Task: estimate the r2SCAN+rVV10 result for defect chalcopyrite CdGa2Te4 in I-4.
Answer: net magnetic moment μ 0.00 μ_B/atom

Task: estimate the r2SCAN+rVV10 result for In4Te3 in Pnnm.
Answer: net magnetic moment μ 0.00 μ_B/atom

Task: estimate the DFT (r2SCAN) result for Sc4SbTe4 in C2/m.
Answer: D_calc 5.34 g/cm^3, decomposition energy (negative if stable) 8 meV per atom, E_coh 4.44 eV per atom and total DOS at the Fermi energy 0.31 per eV per atom

When GaCuO2 (R-3m) is measured, the density is 6.034 g/cm³ (X-ray).
Task: estimate the r2SCAN+U+rVV10 result for delafossite GaCuO2.
Answer: D_calc 6.34 g/cm^3 and decomposition energy (negative if stable) -33 meV per atom

Task: estimate the HSE06+D3 result for AlGaTeS2 in Cmc21.
Answer: atomic volume 21.6 Å^3/atom

Q: What does hybrid DFT (HSE06) give for Zn5TeSe4 in I-4?
A: The atomic volume is 24.3 Å^3/atom.

Q: What does r2SCAN+U give for Magnéli phase V4O7?
A: The bulk modulus is 217 GPa.

Q: What does r2SCAN+rVV10 give for HgNO3 in P21?
A: The D_calc is 5.97 g/cm^3, the decomposition energy (negative if stable) is 25 meV per atom and the E_coh is 3.19 eV per atom.

Task: estimate the DFT-PBEsol result for a (210)-oriented Zn2Ti3N surface in P4132.
Answer: work function φ 3.75 eV

Q: What does DFT (r2SCAN) give for Mg4SrGe3 in P4/mmm?
A: The bulk modulus is 54 GPa.

Q: What does DFT (r2SCAN) give for a (001)-oriented SrS3 surface in Aea2 (remark: may be polar)?
A: The specific surface energy is 0.51 J m-2.

Q: What does DFT (r2SCAN) give for Pd2HfGa in Fm-3m?
A: The D_calc is 11.85 g/cm^3, the decomposition energy (negative if stable) is 33 meV per atom, the E_coh is 5.12 eV per atom and the total DOS at the Fermi energy is 0.53 per eV per atom.

Q: What does DFT (r2SCAN) give for Sr2Ni5Cu12 in R-3m?
A: The net magnetic moment μ is 0.05 μ_B/atom.

Task: estimate the DFT (r2SCAN) result for a (001)-oriented TiSc2N3 surface in I4/mmm.
Answer: specific surface energy 1.29 J m-2

Task: estimate the DFT (r2SCAN) result for SbO3H in Fdd2.
Answer: bulk modulus 100 GPa

Task: estimate the DFT (r2SCAN) result for NiK2H5 in P4/mmm.
Answer: bulk modulus 18 GPa